DFT results

α-Ga2O3 (space group R-3c), point defect B_Ga, neutral, B relaxed off the site, 1e20 defects/cm³ by HSE06 (partly with r2SCAN force constants) + T-matrix and Boltzmann transport (remark: the same calculation in r2SCAN missed its lab check; the change in the bonds probably reaches beyond the atoms calculated) => 300 K lattice thermal conductivity k⊥c 12.0 W/(m K), c-axis lattice thermal conductivity κL at room temperature 13.1 W/(m K)
β-Si3N4 (space group P63/m), Li on Si's site, charge -3, no free-carrier scattering, averaged over directions by HSE06 (partly with r2SCAN force constants) + T-matrix and Boltzmann transport (remark: the same calculation in r2SCAN missed its lab check on dopants that give free carriers; the defect's scattering is probably a little low; this method makes the pure crystal's conductivity far too high) => phononic thermal conductivity at room temperature with 1 × 10¹⁷ defects per cubic centimeter 204 W/(m K), 300 K lattice thermal conductivity at a defect density of 1E18 cm-3 201 W/(m K), phonon contribution to the thermal conductivity at room temperature with 1 × 10¹⁹ defects per cm³ 178 W/(m K), κL at room temperature with 1 × 10²⁰ defects/cm³ 105 W/(m K), lattice thermal conductivity (LTC) with 1 × 10^21 defects/cm^3 at room temperature 41.2 W/(m K)